DFT results

Task: estimate the BEEF-vdW result for the (001) face of B19 VPt (9.5 Å thick film).
Answer: electron work function 5.2 eV

Q: What does r2SCAN+SOC give for the (110) surface of TaW2Mo8 [C2/m] (4.1 Å film)?
A: The electron work function is 4.1 eV.

Task: estimate the HSE result for a (10-10) thin film of Zr6PdSe2 (thickness: approx. 13 Å, indexing: ordered cell, substitution: Ti for outermost Zr) (remark: doubtful).
Answer: electron work function 3.2 eV

Task: estimate the r²SCAN result for the (11-20) face of trigonal RuCo2Ag [#156] (7.9 Å thick film).
Answer: electron work function 4.2 eV

Task: estimate the WC result for the (100) face of tetragonal RhAl8 [#139] (16.8 Å thick film).
Answer: electron work function 3.8 eV

Task: estimate the HSE result for the (010) face of monoclinic SrLaO4 [#8] (4.1 Å thick film).
Answer: electron work function 5.0 eV

Task: estimate the SG4 result for the (11-20) face of trigonal CaAu2AgZn2 [#164] (8.9 Å thick film).
Answer: electron work function 3.9 eV

Task: estimate the N12 result for the (100) face of tetragonal Sc4RuCo [#97] (12.5 Å thick film).
Answer: electron work function 2.4 eV

Q: What does optB88-vdW give for the (10-10) face of hexagonal Sc2HfZn6 [#191] (6.4 Å thick film)?
A: The electron work function is 4.3 eV.

Q: What does r²SCAN give for the (11-20) surface of RuCoNi2 [P-6m2] (5.1 Å film) (remark: doubtful)?
A: The electron work function is 4.4 eV.

Task: estimate the r²SCAN result for the (110) face of orthorhombic LuNiAl2 [#63] (11.1 Å thick film).
Answer: electron work function 4.6 eV

Task: estimate the r²SCAN result for the (110) face of orthorhombic CoNi2B [#63] (12.9 Å thick film) (remark: doubtful).
Answer: electron work function 4.7 eV

Task: estimate the SCAN+rVV10 result for the (001) surface of MoAl2 [Cmcm] (5.5 Å film).
Answer: electron work function 4.4 eV

Q: What does r2SCAN+D3(BJ) give for the (110) surface of Zr5Ru [P4/mmm] (9.2 Å film)?
A: The electron work function is 3.9 eV.

Task: estimate the LDA result for the (001) face of tetragonal Ir2Ni [#139] (21.6 Å thick film).
Answer: electron work function 6.0 eV

Task: estimate the rVV10 result for an atomically thin sheet of monoclinic ordered MoSe0.5Te1.5 [#6] (3-layer slab) (remark: doubtful).
Answer: electron work function 4.6 eV